compound, space group, method, result
Ba2SiAs2, No. 14, r2SCAN+rVV10, barycentre of the filled part of the As 4p band referenced to the valence band edge E_v -2.07 eV
Ac2CeTl3Te6, No. 12, r2SCAN+rVV10, barycentre of the filled part of the Te 5p band referenced to the valence band edge E_v -2.03 eV
K2CsBSe3, No. 59, r2SCAN+rVV10, barycentre of the filled part of the Se 4p band referenced to the valence band edge E_v -1.71 eV
Ga4AuS7, No. 31, r2SCAN+rVV10, barycentre of the filled part of the S 3p band referenced to the valence band edge E_v -2.58 eV